O vacancy in the vicinity of the a-SiO₂/a-Al₂O₃ interface, mixed Al/Si coordination (1 Al, 1 Si), 0.1 Å inside a-SiO₂ from interface 2 by r²SCAN (remark: one site in one model; shallow levels aren't counted; a nearby site is lower; a lower state of another sort isn't counted; includes a wider rearrangement of the stack) => stable defect charge at EF − EV = 0, with EV that of a-Al₂O₃ 2 e, thermodynamically stable charge state for EF at the a-Al₂O₃ CBM 0.00 e